Calculated properties

rVV10 run on Sn4Ge4Te9S3 [P1], -1.5% uniaxial strain along [100] (remark: doubtful: the gap is so narrow that the bands may be inverted) finished: average electron effective mass = 0.26 m_e
DFT (PBE) run on Li2AgH3 [C2/m, no. 12] finished: average electron effective mass = 0.13 m_e
DFT (PBEsol) run on KLaTi2O6 [Amm2, no. 38] (remark: doubtful) finished: average electron effective mass = 0.61 m_e
PBE+D3(BJ) run on NaBBr4 [Cmcm] finished: average electron effective mass = 0.40 m_e
DFT (PBE) run on LiMn2N2F2 [Cm, no. 8], +1% (001) biaxial strain, out-of-plane dimension fixed (remark: not the ground state; doubtful: the gap is so narrow that the bands may be inverted) finished: average electron effective mass = 3.33 m_e
DFT (PBEsol) run on InScF6 [P-3m1] finished: average electron effective mass = 0.60 m_e
DFT-LDA run on 4H-SiC, -3.6% (0001) biaxial strain, out-of-plane dimension fixed finished: average electron effective mass = 0.35 m_e; vs experiment: unstrained SiC (4H, P63mc): electron mass 0.36 m_e (300 K)
DFT (PBE) run on Pb2HfZrO6 [Pmm2] finished: average electron effective mass = 0.33 m_e